Calculated properties

Compound, System, Functional, Remark, Result
CuPd(110) on Sr-ended SrHfO3(101) (orthorhombic perovskite structure), -, r2SCAN+rVV10, this method failed a lab check: a work of adhesion's change between two substrates, "interface separation energy 1.13 J/m²; effective work of adhesion min(W_sep, 2γ_metal) 1.13 J/m²; wetting angle θ 115 deg"
Pbca PdS2(001) on Pnma Sb2Se3(100), -, r2SCAN+rVV10, -, work of separation per unit area 0.29 J/m²; minimum distance across the interface d_min 3.26 angstrom; interface dipole (ID) 0.07 eV
P-6m2 MoP(10-10) on P42/mnm ZnF2(110), -, r2SCAN+rVV10 with HSE06 band edges, this method failed a lab check: a barrier's change between two metals on one substrate, n-SBH 1.44 eV; p-SBH 4.72 eV
Si–Zr₀.₇Er₀.₃O₁.₈₅ interface, -, r²SCAN, a learned potential made the glass; this method failed its lab check, ρ (insulator) 6.297 g/cm3; electronic dielectric constant of the gate insulator 4.297
trigonal Ag₂F(01-11) on top of cubic ZrO₂(111), -, r2SCAN+rVV10, -, minimum distance across the interface d_min 2.07 angstrom; interface dipole (ID) -0.37 eV
monolayer ZnPS₃ stacked on monolayer WSi₂N₄, -, r2SCAN+rVV10, -, binding energy Eb 17.30 meV/Å²; interlayer distance 3.342 angstrom; interfacial dipole shift 0.074 eV
tetragonal Ca₂ZnN₂(001) on top of rhombohedral Cs₂O(0001), -, r2SCAN+rVV10, -, work of separation per unit area 0.26 J/m²; minimum distance across the interface d_min 3.42 angstrom; interface dipole (ID) 0.20 eV
"amorphous SiO2/largely crystalline HfO2 with an oxide layer of 50% Gd and 50% Sc, at 3.6×10¹⁴ cations/cm²", -, r2SCAN with HSE06's opening, a learned potential made the glass; this method failed its lab check; 4f levels left out, computed band gap of the slab 4.992 eV
tetragonal Ga₂AsP(100) [zincblende (110)] on top of tetragonal Nd₂O₂Te(101), -, r2SCAN+rVV10, -, work of separation per unit area 0.55 J/m²; minimum distance across the interface d_min 2.68 angstrom; interface dipole (ID) 1.52 eV
I4/mcm Zr2Si(211) on P63cm YInO3(11-20), -, r2SCAN+rVV10, this method failed a lab check: work of separation, work of separation per unit area 2.34 J/m²
Sn(100) on B-ended VB2(0001) (aluminium diboride structure), -, r2SCAN+rVV10, -, "interface separation energy 1.71 J/m²; effective work of adhesion min(W_sep, 2γ_metal) 1.19 J/m²; wetting angle θ 0 deg; interfacial distance 2.41 angstrom"
GaAs(001) contacted by Lu₃Si₅, -, r²SCAN, -, interface energy E_int 0.22 J/m²
InGaAs₂(110) contacted by ScSb, -, r2SCAN with HSE06 band edges, this method failed its lab check, n-SBH -0.22 eV; p-SBH 0.74 eV
W(110) [Im-3m] on top of orthorhombic SrNbO₃(101), -, r2SCAN+rVV10, -, work of separation per unit area 2.95 J/m²; minimum distance across the interface d_min 2.12 angstrom; CPD 2.83 eV
β-Ga₂O₃(001) contacted by NiGa, -, r²SCAN, -, interface energy E_int 1.22 J/m²
tetragonal PbTiO₃(100) on a cubic Si(110) substrate, -, r2SCAN+rVV10 with HSE06 band edges, -, Ev(PbTiO₃) - Ev(Si) -1.89 eV; Ec(PbTiO₃) - Ec(Si) -0.15 eV
Ir(111) on Ca-ended CaZrO3(010) (orthorhombic perovskite structure), -, r2SCAN+rVV10, -, interfacial distance 2.28 angstrom
amorphous-SiO₂/mostly crystalline HfO₂ interface with an oxide layer of P and Pr in a 75:25 ratio, -, r²SCAN, a learned potential made the glass, change in threshold voltage -0.481 V; thickness increment Δt 3.619 angstrom; formation energy E_f per cation (crystalline oxide reference) -0.947 eV
hexagonal WS₂(0001) on a monoclinic Ag₂ZnSiS₄(010) substrate, -, r2SCAN+rVV10 with HSE06 band edges, -, Ev(WS₂) - Ev(Ag₂ZnSiS₄) 1.05 eV; Ec(WS₂) - Ec(Ag₂ZnSiS₄) -0.43 eV
interface of Hg₀.₅Mg₀.₅S₀.₆₈₇₅Te₀.₃₁₂₅ with Cd₀.₆₈₇₅Mg₀.₃₁₂₅Se (substrate: GaSb(001)), -, HSE06 + SOC, -, Ec(Cd₀.₆₈₇₅Mg₀.₃₁₂₅Se) - Ec(Hg₀.₅Mg₀.₅S₀.₆₈₇₅Te₀.₃₁₂₅) 0.274 eV; Ev(Hg₀.₅Mg₀.₅S₀.₆₈₇₅Te₀.₃₁₂₅) - Ev(Cd₀.₆₈₇₅Mg₀.₃₁₂₅Se) 0.449 eV; computed Eg(Hg₀.₅Mg₀.₅S₀.₆₈₇₅Te₀.₃₁₂₅) 1.198 eV; computed Eg(Cd₀.₆₈₇₅Mg₀.₃₁₂₅Se) 1.921 eV
Ir₃Ba on top of HfO₂, -, r²SCAN, a learned potential made the glass, vacuum work function of the separated metal slab 2.374 eV; rigid work of separation 2.137 J/m²
hexagonal Mg(0001) on top of hexagonal SrTa₄O₁₁(10-12), -, r2SCAN+rVV10, this method failed a lab check: work of separation, work of separation per unit area 1.18 J/m²
tetragonal SrO₂(001) on a cubic NaI(100) substrate, -, r2SCAN+rVV10 with HSE06 band edges, -, Ev(SrO₂) - Ev(NaI) -0.24 eV; Ec(SrO₂) - Ec(NaI) -0.01 eV
interfacial B occupying Ge or Si lattice sites in the SiO₂/Si₀.₅Ge₀.₅(001) heterostructure, 1.62×10¹⁴ per cm², r²SCAN, an idealized interface; this method failed its lab check, dopant energy at the interface relative to that in bulk Si₀.₅Ge₀.₅ -0.27 eV